First-principles data

GaInSc2O6 (P-3m1), -2% (0001) biaxial strain
functional: GGA-PBEsol
energy relative to the unstrained cell: 13.57 meV/atom
mean in-plane stress, positive in tension: -9.063 GPa

Al4Se3S (P3m1), -0.8% (0001) biaxial strain
functional: PBE+D3(BJ)
energy relative to the unstrained cell: 1.196 meV/atom
mean in-plane stress, positive in tension: -0.979 GPa

Co2Ni3Cu2 (Cm), -0.8% uniaxial strain along [001]
functional: PET-OMat-S (machine-learned potential)
energy relative to the unstrained cell: 0.335 meV/atom
uniaxial stress, positive in tension: -1.188 GPa

NiPtSi2 (Pmn2_1), [010], [100] shear strain component = +3.38%
functional: SevenNet-0 (machine-learned potential)
energy relative to the unstrained cell: 2.293 meV/atom
shear stress: 1.569 GPa

AlN (F-43m), +2% biaxial strain in the (111) plane, other dimensions held
functional: MEAM (force field)
energy relative to the unstrained cell: 13.26 meV/atom
mean in-plane stress, positive in tension: 9.721 GPa

CuK5Se3 (P-62m), (0001) in-plane biaxial strain of +1.5%, no out-of-plane cell relaxation
functional: GGA-PBEsol
energy relative to the unstrained cell: 2.171 meV/atom
mean in-plane stress, positive in tension: 0.687 GPa

MoTi4CN4 (Imm2), under uniaxial strain of +0.75% in the [010] direction
functional: SevenNet-0 (machine-learned potential)
energy relative to the unstrained cell: 0.800 meV/atom
uniaxial stress, positive in tension: 3.463 GPa

HgKRbO2 (I4mm), +2.4% strain along the [001] axis, no transverse cell relaxation
functional: PET-OMAD-S+D3(BJ) (machine-learned potential)
energy relative to the unstrained cell: 3.274 meV/atom
uniaxial stress, positive in tension: 1.922 GPa

BN (F-43m), +2% biaxial strain in the (001) plane
functional: GGA-PBE
energy relative to the unstrained cell: 12.27 meV/atom
mean in-plane stress, positive in tension: 16.33 GPa

InSc5N6 (C2/m), (001) in-plane biaxial strain of +3%, no out-of-plane cell relaxation
functional: PET-MAD-S 1.6+D3(BJ) (machine-learned potential)
energy relative to the unstrained cell: 27.97 meV/atom
mean in-plane stress, positive in tension: 12.05 GPa

Zn2SeTe (R3m), +1.5% biaxial strain in the (0001) plane, other dimensions held
functional: GGA-PBEsol
energy relative to the unstrained cell: 4.173 meV/atom
mean in-plane stress, positive in tension: 1.876 GPa

AlBN2 (R3m), +1% strain along the [0001] axis, no transverse cell relaxation
functional: PET-MAD-S 1.6+D3(BJ) (machine-learned potential)
energy relative to the unstrained cell: 1.812 meV/atom
uniaxial stress, positive in tension: 7.138 GPa

Co3Fe5 (Cmmm), -0.75% (001) biaxial strain
functional: MEAM (force field)
energy relative to the unstrained cell: 1.453 meV/atom
mean in-plane stress, positive in tension: -2.745 GPa

Ge3SiO8 (C2/m), under uniaxial strain of +1% in the [001] direction
functional: rigid-ion Morse (force field)
energy relative to the unstrained cell: 0.968 meV/atom
uniaxial stress, positive in tension: 3.374 GPa

NbTaAl2O8 (Cm), (001) in-plane biaxial strain of -3%, no out-of-plane cell relaxation
functional: GGA-PBE
energy relative to the unstrained cell: 27.75 meV/atom
mean in-plane stress, positive in tension: -12.39 GPa

PbGeCTe, ultrathin sheet, +2% in-plane biaxial strain
functional: rSCAN
remark: doubtful
energy relative to the unstrained cell: 13.41 meV/atom

CrNaSe2 (R-3m), under uniaxial strain of +1.5% in the [1-100] direction
functional: MACE-MPA-0 (machine-learned potential)
energy relative to the unstrained cell: 1.201 meV/atom
uniaxial stress, positive in tension: 1.204 GPa

4H-SiC (P63mc), +1% uniaxial strain along [0001]
functional: GFN1-xTB (tight binding)
energy relative to the unstrained cell: 1.484 meV/atom
uniaxial stress, positive in tension: 4.203 GPa

InGaPAs (R3m), -1.5% biaxial strain in the (0001) plane
functional: PET-MAD-S 1.6 (machine-learned potential)
energy relative to the unstrained cell: 4.614 meV/atom
mean in-plane stress, positive in tension: -2.074 GPa

Ga4InAsSb4 (R3m), -0.5% (11-20) biaxial strain
functional: PET-MAD-S 1.6 (machine-learned potential)
energy relative to the unstrained cell: 0.495 meV/atom
mean in-plane stress, positive in tension: -0.539 GPa

Fe2GeS2Se (Pc), under uniaxial strain of -0.8% in the [001] direction
functional: GGA-PBEsol
energy relative to the unstrained cell: 0.860 meV/atom
uniaxial stress, positive in tension: -2.446 GPa

RhAl5 (Amm2), +3% uniaxial strain along [010], other dimensions held
functional: MACE-MPA-0 (machine-learned potential)
energy relative to the unstrained cell: 5.345 meV/atom
uniaxial stress, positive in tension: 3.510 GPa

InScYN3 (P3m1), under uniaxial strain of -3% in the [0001] direction
functional: PET-OMAD-S (machine-learned potential)
energy relative to the unstrained cell: 10.10 meV/atom
uniaxial stress, positive in tension: -8.234 GPa

TaPb2ScO6 (Amm2), +2% (001) biaxial strain
functional: PET-OMat-S (machine-learned potential)
energy relative to the unstrained cell: 8.321 meV/atom
mean in-plane stress, positive in tension: 4.556 GPa

ZB indium(III) phosphide, [110], [001] shear strain component = +1.2%
functional: GFN1-xTB (tight binding)
energy relative to the unstrained cell: 0.400 meV/atom
shear stress: 0.404 GPa

NbTaAsP (Imm2), (100) in-plane biaxial strain of +1%, no out-of-plane cell relaxation
functional: DFT-LDA
energy relative to the unstrained cell: 4.290 meV/atom
mean in-plane stress, positive in tension: 4.374 GPa

AlGa2In2Sb5 (R3m), +0.75% (0001) biaxial strain
functional: MACE-MPA-0+D3(BJ) (machine-learned potential)
energy relative to the unstrained cell: 1.089 meV/atom
mean in-plane stress, positive in tension: 0.739 GPa

Pb4S3Se (R-3m), +4.5% shear strain between [1-100] and [0001]
functional: PET-OMAD-S (machine-learned potential)
energy relative to the unstrained cell: 7.157 meV/atom
shear stress: 1.902 GPa

SnSi3CGe3 (Cm), +1.2% uniaxial strain along [001]
functional: GGA-PBE
energy relative to the unstrained cell: 1.327 meV/atom
uniaxial stress, positive in tension: 1.761 GPa

Bi6Cd8NaCs (Pmmm), (001) in-plane biaxial strain of +1.5%, no out-of-plane cell relaxation
functional: PET-OMat-S (machine-learned potential)
energy relative to the unstrained cell: 1.836 meV/atom
mean in-plane stress, positive in tension: 0.565 GPa

HfSi2O6 (C222), [100], [001] shear strain component = +3.6%
functional: PET-MAD-S 1.6+D3(BJ) (machine-learned potential)
energy relative to the unstrained cell: 0.181 meV/atom
shear stress: 0.277 GPa

Ta2O5 (Pmm2), +3% shear strain between [100] and [001]
functional: GGA-PBEsol
energy relative to the unstrained cell: 2.524 meV/atom
shear stress: 2.171 GPa